Na₂₄Er₇InBr₄₈ (P1̄)
functional: HSE06
remark: 4f levels left out
calculated SOC-corrected band gap: 4.08 eV

ScAl₇C₃₂N₁₆H₃₂Br₂₄ (C2)
functional: HSE06
calculated SOC-corrected band gap: 3.52 eV

InGa₇Sb₈ (F4̄3m)
functional: HSE06
calculated SOC-corrected band gap: 0.37 eV

Be₁₆Ge₈Si₈P₃₁N (P1)
functional: r2SCANh
calculated SOC-corrected band gap: 1.61 eV
ρ: 2.99 g/cc
E_hull (compound itself excluded from the hull): 36 meV/atom

Ba15SrCu32O32 (I-4m2)
functional: HSE06
calculated SOC-corrected band gap: 2.57 eV
ρ: 5.86 g/cc
E_hull (compound itself excluded from the hull): 0 meV/atom

Gd12Nb3AsO28 (C2/m)
functional: HSE06
calculated SOC-corrected band gap: 4.45 eV

LiBa₄Sb₃O₁₂ (Im3̄m)
functional: HSE06
calculated SOC-corrected band gap: 3.53 eV

Ba₁₆TaP₇O₂₄N₈ (Cm)
functional: r2SCANh
calculated SOC-corrected band gap: 4.67 eV
ρ: 5.60 g/cc
E_hull (compound itself excluded from the hull): 22 meV/atom

Mg₈BeZn₇Si₁₆As₃₂ (I4̄)
functional: r2SCANh
calculated SOC-corrected band gap: 1.84 eV
ρ: 4.10 g/cc
E_hull (compound itself excluded from the hull): 18 meV/atom

NaAg7Ta4Nb4O24 (I4mm)
functional: HSE06
calculated SOC-corrected band gap: 2.81 eV
ρ: 7.59 g/cc
E_hull (compound itself excluded from the hull): 42 meV/atom

Ba₈Pt₈Te₈SO₄₇ (P1)
functional: r2SCANh
calculated SOC-corrected band gap: 3.31 eV
ρ: 6.64 g/cc
E_hull (compound itself excluded from the hull): 69 meV/atom

Al72O71N24Se (Cm)
functional: HSE06
calculated SOC-corrected band gap: 4.42 eV

TiBe₈Sn₇As₁₂P₄ (P1)
functional: r2SCANh
calculated SOC-corrected band gap: 1.26 eV
ρ: 4.81 g/cc
E_hull (compound itself excluded from the hull): 61 meV/atom

Sr₁₆AlRh₇Ta₈O₄₈ (I4/m)
functional: r2SCANh
calculated SOC-corrected band gap: 2.57 eV
ρ: 7.34 g/cc
E_hull (compound itself excluded from the hull): 2 meV/atom

CaCd₇O₈ (P6̄m2)
functional: HSE06
calculated SOC-corrected band gap: 1.33 eV
ρ: 6.42 g/cc
E_hull (compound itself excluded from the hull): 19 meV/atom

Y17Bi6InO36 (P1)
functional: HSEsol
calculated SOC-corrected band gap: 3.30 eV
ρ: 6.37 g/cc
E_hull (compound itself excluded from the hull): 103 meV/atom

Sr8Ta15NbO48 (P1)
functional: r2SCANh
calculated SOC-corrected band gap: 4.59 eV
ρ: 7.53 g/cc
E_hull (compound itself excluded from the hull): 0 meV/atom

Ti₁₂Sn₃SiO₃₂ (C2)
functional: r2SCANh
calculated SOC-corrected band gap: 3.68 eV
ρ: 4.96 g/cc
E_hull (compound itself excluded from the hull): 49 meV/atom

Y₃₅ScMo₆O₇₂ (P1)
functional: HSE06
calculated SOC-corrected band gap: 3.63 eV

PbPd₈O₂(Se₂O₅)₇(SeO₃) (P1)
functional: HSE06+D3
calculated SOC-corrected band gap: 1.81 eV
ρ: 5.12 g/cc
E_hull (compound itself excluded from the hull): 54 meV/atom

GaB₃₁N₃₂ (Imm2)
functional: HSE06+D3
calculated SOC-corrected band gap: 5.64 eV
ρ: 2.47 g/cc
E_hull (compound itself excluded from the hull): 83 meV/atom

Ag4Cu4Al8Te15Se (P1)
functional: HSEsol
calculated SOC-corrected band gap: 1.86 eV
ρ: 5.39 g/cc
E_hull (compound itself excluded from the hull): 11 meV/atom

CaMg8Hg15Cd8S32 (I-4)
functional: HSEsol
calculated SOC-corrected band gap: 1.74 eV
ρ: 5.51 g/cc
E_hull (compound itself excluded from the hull): 31 meV/atom

Al₄₈Ge₁₁O₉₄(CO₂) (C2/m)
functional: HSE06
calculated SOC-corrected band gap: 5.53 eV

La₇HoAg₈O₁₆ (P1̄)
functional: r2SCANh
remark: 4f levels left out
calculated SOC-corrected band gap: 3.90 eV

Ga8P8PoSe31 (P1)
functional: HSE06
calculated SOC-corrected band gap: 1.75 eV

HfZr₃Mo₈O₃₂ (C2)
functional: r2SCANh
calculated SOC-corrected band gap: 4.19 eV
ρ: 5.05 g/cc
E_hull (compound itself excluded from the hull): 1 meV/atom

Zr₈WMo₁₅O₆₄ (Cm)
functional: HSE06
calculated SOC-corrected band gap: 4.49 eV

Cu₁₆Al₁₅SbSe₁₆S₁₆ (C2)
functional: r2SCANh
calculated SOC-corrected band gap: 1.84 eV
ρ: 4.26 g/cc
E_hull (compound itself excluded from the hull): 32 meV/atom

LuMg₂₄Al₁₅N₃₂ (P1)
functional: r2SCANh
calculated SOC-corrected band gap: 3.97 eV
ρ: 3.40 g/cc
E_hull (compound itself excluded from the hull): 127 meV/atom

Sr4AlTi2NbO12 (I4/mmm)
functional: HSE06
calculated SOC-corrected band gap: 3.45 eV

SiSe₁₅O₃₂ (Cm)
functional: HSE06+D3
calculated SOC-corrected band gap: 4.38 eV
ρ: 4.26 g/cc
E_hull (compound itself excluded from the hull): 51 meV/atom